Calculations on Co1 S1 Sb1 (001) (No. 198) (11.5 Å film) with DFT (PBEsol) yield an electron affinity χ of 4.60 eV.
Calculations on Bi2 Ge1 Se2 Te2 (10-11) (No. 166) (3.6 Å film) with DFT (r2SCAN) yield an electron affinity χ of 4.20 eV.